First-principles data

transition-state theory on r2SCAN+rVV10 run on a-SiO2 with an OH site density of 4.1 sites/nm², reaction [C2H3O2]* + HfCl4 → Cl* + [C2H3O2]HfCl3 at a full inhibitor layer of acetic acid (bound by AcOH + OH* → C2H3O2* + H2O; 3.4 per nm²), 10 Pa gas pressure, 1.45 nm² cell (remark: not checked against measurements; an unconfirmed saddle; one patch of a glass that a learned potential made; the slab has a lower form; with estimated vibrations) finished: log10 A (s⁻¹), reaction from the adsorbed state, 250 °C = 13.1, common logarithm of the forward reaction rate coefficient (per second, from the adsorbed state) at 250 °C = 1.1
transition-state theory on r2SCAN+rVV10 run on amorphous Si3N4 with 4.3 NH2 and 4.3 NH per 100 Å² of surface, reaction N-H* + HfCp2Me2 → N-Hf(C5H5)2Me* + CH4 (HfCp2Me2 = bis(cyclopentadienyl)dimethylhafnium) at a full inhibitor layer of acetylacetone (enol) (bound by Hacac + NH2* → C5H7O2* + NH3; 3.4 per nm²), 10 Pa gas pressure, 1.16 nm² cell (remark: not checked against measurements; from a constrained structure, not a true saddle; its edge-sharing tetrahedra may be unusually reactive; one patch of a glass that a learned potential made; the slab has a lower form; with estimated vibrations) finished: log10 A (s⁻¹), reaction from the adsorbed state, 250 °C = 10.9, common logarithm of the forward reaction rate coefficient (per second, from the adsorbed state) at 250 °C = -66.5
transition-state theory on r2SCAN+rVV10 run on bare ruthenium(0001), reaction HfCl4 → HfCl3* + Cl* at a full inhibitor layer of acetylacetone (enol) (bound by Hacac → C5H7O2* + ½ H2; 2.5 per nm²), 10 Pa gas pressure, 1.57 nm² cell (remark: not checked against measurements; the inhibitors move aside, over an unknown barrier; with estimated vibrations) finished: log10 A (s⁻¹), reaction from the adsorbed state, 250 °C = 13.1, common logarithm of the forward reaction rate coefficient (per second, from the adsorbed state) at 250 °C = 5.8
transition-state theory on r2SCAN+rVV10 run on bare tungsten(110), reaction [CHO2]* + HfCp(NMe2)3 → NMe2* + [CHO2]Hf(C5H5)(NMe2)2* (HfCp(NMe2)3 = (cyclopentadienyl)tris(dimethylamido)hafnium) at a full inhibitor layer of HCOOH (bound by HCOOH → CHO2* + ½ H2; 7.4 per nm²), less one molecule per cell,, 10 Pa gas pressure, 1.48 nm² cell (remark: not checked against measurements; an unconfirmed saddle; with estimated vibrations) finished: log10 A (s⁻¹), reaction from the adsorbed state, 250 °C = 8.2, common logarithm of the forward reaction rate coefficient (per second, from the adsorbed state) at 250 °C = -16.2
transition-state theory on r2SCAN+rVV10 run on bare TiN(100), reaction RuCp2 → C10H9Ru* + H* (by C-H scission, with the H going to the surface's N; RuCp2 = bis(cyclopentadienyl)ruthenium) at a full inhibitor layer of butanethiol (bound by BuSH → C4H9S* + ½ H2; 5.6 per nm²), 1.78 nm² cell, gas at 10 Pa (remark: not checked against measurements; from a constrained structure, not a true saddle; the inhibitors move aside, over an unknown barrier; the reference layer relaxed to a lower form; with estimated vibrations) finished: log10 A (s⁻¹), reaction from the adsorbed state, 250 °C = 12.8, common logarithm of the forward reaction rate coefficient (per second, from the adsorbed state) at 250 °C = -50.2
transition-state theory on r2SCAN+rVV10 run on bare copper(111), reaction [C5H9O2]* + Hf(NMe2)4 → NMe2* + [C5H9O2]Hf(NMe2)3* (Hf(NMe2)4 = tetrakis(dimethylamido)hafnium) at a full inhibitor layer of pivalic acid (bound by tBuCOOH → C5H9O2* + ½ H2; 3.4 per nm²), 10 Pa gas pressure, 1.48 nm² cell (remark: not checked against measurements; from a constrained structure, not a true saddle; with estimated vibrations) finished: log10 A (s⁻¹), reaction from the adsorbed state, 250 °C = 9.9, common logarithm of the forward reaction rate coefficient (per second, from the adsorbed state) at 250 °C = -8.8
transition-state theory on r2SCAN+rVV10 run on a-HfO2 with an OH site density of 6.7 sites/nm², reaction Hf(NEtMe)4 → HfC12H32N4(H)* (in which the surface's O-H bond parts, with what it took from the surface in brackets; Hf(NEtMe)4 = tetrakis(ethylmethylamido)hafnium) at a full inhibitor layer of trimethoxy(propyl)silane (bound by Si(nPr)(OMe)3 + H* → SiC5H13O2* + CH4O; 2.5 per nm²), less one molecule per cell,, 10 Pa gas pressure, 1.19 nm² cell (remark: not checked against measurements; crowded by its periodic images; one patch of a glass that a learned potential made; with estimated vibrations) finished: log10 A (s⁻¹), reaction from the adsorbed state, 250 °C = 11.1, common logarithm of the forward reaction rate coefficient (per second, from the adsorbed state) at 250 °C = 8.4
transition-state theory on r2SCAN+rVV10 run on a-Al2O3 with an OH site density of 7.2 sites/nm², reaction O-[C4H12NSi]* + AlMe2(OiPr) → O-AlMe(OiPr)* + [C4H12NSi]Me (AlMe2(OiPr) = isopropoxodimethylaluminium) at a full inhibitor layer of bis(dimethylamino)dimethylsilane (bound by SiMe2(NMe2)2 + H* → SiC4H12N* + C2H7N; 1.8 per nm²), less one molecule per cell,, 10 Pa gas pressure, 1.11 nm² cell (remark: not checked against measurements; from a constrained structure, not a true saddle; one patch of a glass that a learned potential made; other bonds change too; the slab has a lower form; with estimated vibrations) finished: log10 A (s⁻¹), reaction from the adsorbed state, 250 °C = 13.1, common logarithm of the forward reaction rate coefficient (per second, from the adsorbed state) at 250 °C = -3.3
transition-state theory on r2SCAN+rVV10 run on bare molybdenum(110), reaction MoCp2H2 → MoH(C5H5)2* + H* (MoCp2H2 = bis(cyclopentadienyl)dihydridomolybdenum) at a full inhibitor layer of aniline (bound by aniline → C6H6N* + ½ H2; 2.6 per nm²), 10 Pa gas pressure, 1.54 nm² cell (remark: not checked against measurements; a spectator ligand has slipped on or left its metal; from a constrained structure, not a true saddle; the inhibitors move aside, over an unknown barrier; with estimated vibrations) finished: log10 A (s⁻¹), reaction from the adsorbed state, 250 °C = 11.6, common logarithm of the forward reaction rate coefficient (per second, from the adsorbed state) at 250 °C = -14.8
transition-state theory on r2SCAN+rVV10 run on model ruthenium native oxide, disordered RuO2 on Ru(0001), OH density 3.8 per nm², reaction SiMe2(NMe2)2 → SiMe2(NMe2)* + NMe2* (SiMe2(NMe2)2 = bis(dimethylamino)dimethylsilane), 10 Pa gas pressure, 1.57 nm² cell (remark: this method missed its lab check on sticking probabilities; includes a change of the surface's moments; includes a rearrangement of the surface; one patch of a glass that a learned potential made; with estimated vibrations) finished: log10 A (s⁻¹), reaction from the adsorbed state, 250 °C = 14.2, common logarithm of the forward reaction rate coefficient (per second, from the adsorbed state) at 250 °C = 1.7
transition-state theory on r2SCAN+rVV10 run on hydroxylated m-ZrO2(-111) with 4.5 bridging OH/nm², reaction [C2H5O]* + Ru(EtCp)2 → EtCp* + [C2H5O]Ru(EtCp) (Ru(EtCp)2 = bis(ethylcyclopentadienyl)ruthenium) at a full inhibitor layer of ethanol (bound by EtOH + OH* → C2H5O* + H2O; 4.5 per nm²), less one molecule per cell,, 10 Pa gas pressure, 1.33 nm² cell (remark: not checked against measurements; a higher saddle may lie on the way; from a constrained structure, not a true saddle; the constraint may raise the top; with estimated vibrations) finished: log10 A (s⁻¹), reaction from the adsorbed state, 250 °C = 12.5, common logarithm of the forward reaction rate coefficient (per second, from the adsorbed state) at 250 °C = -24.7
transition-state theory on r2SCAN+rVV10 run on dimerized (100) face of Si0.5Ge0.5 (2×1 reconstruction, every dimer atom singly H-terminated), reaction Si-H* + Ge2H6 → Si-GeH2(GeH3)* + H2, 10 Pa gas pressure, 1.22 nm² cell (remark: this method missed its lab check on sticking probabilities; one random arrangement of the alloy; with estimated vibrations) finished: log10 A (s⁻¹), reaction from the adsorbed state, 250 °C = 12.6, common logarithm of the forward reaction rate coefficient (per second, from the adsorbed state) at 250 °C = -8.3
transition-state theory on r2SCAN+rVV10 run on amorphous Si2N2O surface terminated with 1.7 NH2, 3.4 OH and 3.4 NH groups per nm², reaction O-[C3H9Si]* + HfCl4 → O-HfCl3* + [C3H9Si]Cl at a full inhibitor layer of (dimethylamino)trimethylsilane (bound by SiMe3(NMe2) + H* → SiC3H9* + C2H7N; 2.5 per nm²), less one molecule per cell,, 10 Pa gas pressure, 1.18 nm² cell (remark: not checked against measurements; its edge-sharing tetrahedra may be unusually reactive; one patch of a glass that a learned potential made; the slab has a lower form; with estimated vibrations) finished: log10 A (s⁻¹), reaction from the adsorbed state, 250 °C = 13.1, common logarithm of the forward reaction rate coefficient (per second, from the adsorbed state) at 250 °C = -3.5